DFT results

compound & space group & case & method & remark & result \\
\hline
1T-SnSSe & - & - & DFT (PBEsol) & doubtful: it includes the strain energy of another functional's geometry & heat of formation -0.34 eV atom⁻¹ \\
moschelite (mercurous iodide) & - & +1.5% axial strain in the [100] direction & BLYP+D3(BJ) & doubtful: the gap is so narrow that the bands may be inverted & CBM effective mass 0.13 m0 \\
L12 ScPd3 & Pm-3m & - & WC & - & theoretical band-gap energy 0.00 eV \\
GaAl3N4 & P-43m & - & DFT (PBE) & - & static k value 9.1 \\
TaTiSi2 & Pmmm & - & SCAN & doubtful: it includes the strain energy of another functional's geometry & heat of formation -0.37 eV atom⁻¹ \\
MoSi2-type TaNi2 & - & (100)-plane biaxial strain: +2.25%, cell clamped out of plane & EAM (force field) & without LO-TO splitting & highest phonon wavenumber at q = 0 (without LO–TO splitting) 230 cm-1 \\
sinoite (disilicon dinitride oxide) & - & - & HSE06 hybrid DFT & - & theoretical band-gap energy 6.53 eV \\
ZnAl2SiO6 & P-3m1 & under 4.5 GPa & HSE06@PBE & - & theoretical E_g (direct) 2.762 eV \\
Ru3Co5 & Pmm2 & (010) in-plane biaxial strain of +3% & MACE-MPA-0 (machine-learned potential) & - & E_strain 27.88 meV atom⁻¹; average in-plane stress (tensile positive) 11.46 GPa \\
Zn4S3O & Cm & (010)-plane biaxial strain: +2.4%, cell clamped out of plane & DFT (PBEsol) & - & hole effective mass (harmonic mean over directions) 0.335 m0; E_strain 11.55 meV atom⁻¹; average in-plane stress (tensile positive) 4.370 GPa \\
CaFeBO4 & Ccc2 & - & PBE+U & - & largest atomic spin magnetic moment 4.180 μB \\
SnPbGe2 & P-4m2 & -3% axial strain in the [001] direction & DFT (PBEsol) & - & lattice parameter a 4.436 Å; cell length c 6.024 Å; ρ 6.600 g/cm3; mean NN distance 2.669 Å; d_min(Ge–first shell) 2.657 Å; longest center-to-vertex distance in the Ge coordination polyhedron 2.706 Å \\
NbSi4C3Ge2 & P3m1 & under 9 GPa & DFT (PBE) & - & electronic DOS in a window of about ±0.2 eV centered on the Fermi energy 0.353 states/eV per atom \\
Si2GeSn & R3m & (0001) in-plane biaxial strain of -1.2% & DFT (PBEsol) & - & theoretical band-gap energy 0.00 eV \\
In2PAs & P-4m2 & (001) in-plane biaxial strain of +1.5% & DFT-LDA & - & E_strain 2.829 meV atom⁻¹; average in-plane stress (tensile positive) 1.167 GPa \\
TaNbN2 & P-6m2 & - & PET-MAD-S 1.6 (machine-learned potential) & - & bulk modulus K 258 GPa \\